Calculated properties

SiCl(a) → Cl(a) + Si(a) on the NbSi₂(101̄2) surface terminated by Si; rev-vdW-DF2 (remark: this method missed its lab check); forward activation barrier from the adsorbed reactant 0.69 eV